NiSi₂ (111)/Nd₂O₃ (0001) interface by r²SCAN+rVV10 (remark: this method failed a lab check: work of separation) => work of separation 1.62 J m-2
Cd(0001) on S-ended Ti2SC(0001) (211 MAX structure) by r²SCAN+rVV10 => work of separation 1.18 J m-2, work of adhesion (capped at twice the metal surface energy) 0.92 J m-2, Young's contact angle 0 deg, interfacial separation 2.74 Å